DFT results

Compound  Symmetry  System  Functional  Remark  Result
tetragonal NbAsO5(100)  P4/n  16.5 Å thick film  r2SCAN+D3(BJ)-ATM+SOC  doubtful: it includes the strain energy of another functional's geometry  surface energy σ 1.3 J/m^2
BSi2P  I-42d  -  DFT-r2SCAN  -  cell parameter a 4.966 Å; lattice parameter c 9.862 Å
γ-GaSe  R3m  In substituting for Ga (site 2 of 2), 1 in 14  rVV10  -  substitution energy E_sub 0.3 eV
monoclinic Ca2Fe2Ge2N(010)  C2/m  5.9 Å thick film  DFT-HSE06  doubtful: it includes the strain energy of another functional's geometry  surface energy σ 0.4 J/m^2
trigonal SrH2S2  P-3m1  atomically thin sheet, layer count 1  HSE06+D3  -  computed Eg (direct) 4.926 eV; hole conductivity effective mass (directional harmonic mean) 0.840 mₑ
LaBiO3  Pnma  -  DFT (LDA)  -  computed Eg (direct) 2.792 eV
hexagonal Ag3InGa3(0001)  P63/mmc  4.7 Å thick film  DFT-PBEsol  -  surface energy σ 0.6 J/m^2
NpH2  Fm-3m  -  DFT-HSE06  not the ground state; doubtful: the cells may be in different spin or electronic states, so their differences needn't come from the stated change  net magnetic moment μ 1.1 μB/atom
monoclinic In5GaP4Sb2  Pm  substitutional lead on the indium site (Pb_In) (site 1 of 5), 1 of 10 replaced  DFT-r2SCAN  -  cell parameter a 7.471 Å; b 4.321 Å; lattice parameter c 10.50 Å; mean distance between the dopant and its 4 nearest neighbours 2.728 Å; lattice volume change on a per-atom basis 1.960 %
rutile HfO2  P42/mnm  -  r2SCAN+rVV10  -  effective mass of electrons 0.76 mₑ
In6Al7  R-3m  neutral Al vacancy (6-fold site), 26-atom cell, Al-rich  DFT-r2SCAN  doubtful  formation energy 0.5 eV
tetragonal MgAu5Al  P4/mmm  neutral magnesium vacancy (V_Mg), 28-atom host supercell  rev-vdW-DF2  -  density of states within about 0.4 eV of the Fermi energy 0.317 states/eV per atom